Simulation summary

[evGW@r2SCAN] As2BaGeO8 (C2/m, no. 12), neutral missing O atom (site 2 of 3), supercell size: 36 atoms: calculated widest band gap in the vicinity of the Fermi level = 6.507 eV, calculated highest occupied to lowest unoccupied eigenvalue gap = 6.507 eV
[hybrid DFT (HSE06)] Hf3MoRu2 (P4/mmm), (110) surface, 4.5 Å film (remark: doubtful: it includes the strain energy of another functional's geometry): surface energy = 2.29 J m-2
[mBEEF] K2FeC4O4 (Fddd), Re substituting for Fe, 1 in 4: calculated widest band gap in the vicinity of the Fermi level = 2.095 eV, calculated highest occupied to lowest unoccupied eigenvalue gap = 0.207 eV
[SevenNet-0 (machine-learned potential)] N4Ti2VZr (F222, no. 22), neutral Ti on the vanadium site, 32-atom host supercell, chemical potentials taken from the elemental phases: defect formation enthalpy ΔH_f = -1.74 eV
[DFT (PBEsol)] Cu4GaY (Cmmm, no. 65): near-Fermi-level density of states (DOS, window half-width ≈ 0.4 eV) = 0.486 states/eV per atom
[DFT (r2SCAN)] CaIn2Pd, film with its surfaces parallel to the (001) planes, ca. 8 Å thick, outermost indium exchanged for aluminum: work function Φ = 4.10 eV
[SCAN] Ni3Bi2Se2 (I213): near-Fermi-level density of states (DOS, window half-width ≈ 0.4 eV) = 0.318 states/eV per atom
[r2SCAN+SOC] Ag9GaZn2 (P4/mmm, no. 123): near-Fermi-level density of states (DOS, window half-width ≈ 0.4 eV) = 0.281 states/eV per atom